CaNiAgGe2 (I-4m2) was studied in DFT (r2SCAN), where its reflectance at 450 nm equals 48 %, its reflectance at 550 nm equals 37 %, its reflectance at 633 nm equals 38 % and its reflectance at 650 nm equals 40 %.
Mn2Ni2IrPtAl2 (P-4m2) was studied in DFT (r2SCAN), where its reflectance at 450 nm equals 44 %, its reflectance at 550 nm equals 46 %, its reflectance at 633 nm equals 50 % and its reflectance at 650 nm equals 50 %.
Within DFT (r2SCAN), Ho3WB7 (Cmcm) is found to have a reflectance at 450 nm of 42 %, a reflectance at 550 nm of 42 %, a reflectance at 633 nm of 41 % and a reflectance at 650 nm of 41 %.
SmNi2P2 (I4/mmm) was studied in DFT (r2SCAN), where its reflectance at 450 nm equals 44 %, its reflectance at 550 nm equals 45 %, its reflectance at 633 nm equals 47 % and its reflectance at 650 nm equals 48 %.